First-principles data

Task: estimate the r2SCAN+rVV10 result for AlMe2Cl adsorbed on 4H-SiC(0001), with one H on each top Si atom (coverage 1.02 × 10¹⁴ cm⁻², molecular state).
Answer: shortest nonbonded distance from adsorbate Al to surface H 2.37 Å and largest change in Al-Cl bond length on adsorption 0.012 Å